r2SCAN ΔSCF on r2SCAN+rVV10 geometries gives a C atom (in C8H23HfN4; bonded to 3 H and N; C-N 1.47 Å; one of 2 alike) of the adsorbed product of the step O-Hf(NEtMe)3* + Me2NNH2 → O-Hf(NEtMe)2(NHNMe2)* + HNEtMe (earlier: Hf(NEtMe)4 binds at O-H and loses NEtMe as HNEtMe) on α-cristobalite SiO2(101) slab with single (Q3) silanols at a coverage of 4.9 nm⁻² (adsorbed at an areal density of 0.61/nm²) (remark: not checked against measurements; the product may have lower forms) a core-level C 1s binding-energy shift (relative to C bonded to 3 H and N in gaseous Me2NNH2) of -0.06 eV, an initial-state part of the C 1s shift (relative to C bonded to 3 H and N in gaseous Me2NNH2) of 0.87 eV and a final-state (screening) part of the C 1s shift (relative to C bonded to 3 H and N in gaseous Me2NNH2) of -0.93 eV.